Simulation summary

Calculations on a neutral H_{i} center in Ir6 Nb1 W1 in P-6m2 (24-atom supercell) with PBEsol yield a density of states within about 0.4 eV of the Fermi level of 0.461 states/eV per atom.

Calculations on a W_{Nb} center (next to 3 C and 3 N) in C1 N2 Nb2 Ta1 in P-6m2 (1 in every 16 substituted) with HSE06 (remark: doubtful: it includes the strain energy of another functional's geometry) yield a substitution energy of 1.50 eV.

With MACE-MPA-0 (machine-learned potential), we obtain for the (010) face of Co1 Nb1 in Pnma (7.9-Å-thick slab) a surface energy of 2.24 J/m2.

Calculations on the (10-10) face of Au1 In1 Pd2 Sn2 in P-3m1 (4.0-Å-thick slab) with r2SCAN+SOC yield a density of states within about 0.2 eV of the Fermi level of 0.543 states/eV per atom.

Calculations on the (110) surface of Cr3GaC in Cmcm (10.9 Å film) with PBEsol yield a spin polarisation near the Fermi level of 12.06 %.

Calculations on Pd1 Pt3 Sn8 in Pm-3m with PET-MAD-S 1.6 (machine-learned potential) yield a formation energy of -0.41 eV/atom.

Calculations on the (11-20) face of Mo4 Nb1 Ta2 Ti1 in R-3m (4.5-Å-thick slab) with HSE12 yield a density of states within about 0.2 eV of the Fermi level of 0.874 states/eV per atom.

Calculations on the (110) face of Cs2 H6 Ir1 K1 in Fm-3m (6.2-Å-thick slab) with LDA yield a calculated band gap of 1.66 eV.

With r2SCAN+SOC, we obtain for the (11-20) face of C2 S1 Sb1 Zr4 in P-6m2 (5.1-Å-thick slab) a work function of 3.61 eV.

Calculations on the (100) surface of Na2InGaSe4 in I-4 (10.1 Å film) with r2SCAN+D3(BJ)-ATM+SOC (remark: doubtful: it includes the strain energy of another functional's geometry) yield a surface energy of 0.54 J/m2.

Calculations on a Na_{Rb} center in Rb2HfF6 (rubidium hexafluorohafnate(IV)) in P-3m1 (1 in every 6 substituted) with r2SCAN0 yield a calculated widest gap near the Fermi level of 10.63 eV and a calculated gap between filled and empty levels of 10.63 eV.

Calculations on a freestanding sheet of Pt5 Se7 Te3 in Cm (1-layer-thick film) with mBEEF (remark: doubtful: it includes the strain energy of another functional's geometry) yield a formation energy of -0.42 eV/atom.

Calculations on the (110) surface of TiTa2 in I4/mmm (13.9 Å film) with PBEsol yield a work function of 4.75 eV.

Calculations on the (110) face of Fe5 Si4 W1 in P4/mmm (5.8-Å-thick slab) with HSEsol yield a density of states within about 0.2 eV of the Fermi level of 0.326 states/eV per atom.

Calculations on Zr4Fe2As3 in Amm2 with PBEsol yield a density of states within about 0.4 eV of the Fermi level of 0.737 states/eV per atom, a spin polarisation near the Fermi level of -34.39 %, a shear modulus (Hill average) of 76.86 GPa, a Young's modulus (Hill average) of 197.5 GPa, a highest zone-centre vibration of the computed cell of 293.1 cm⁻¹ and a largest spin moment on one atom of 1.498 μB.

With PBEsol, we obtain for a Cu_{Fe} center in Al3 Ba1 Fe1 in Pm-3m (1 in every 7 substituted) a density of states within about 0.4 eV of the Fermi level of 0.388 states/eV per atom.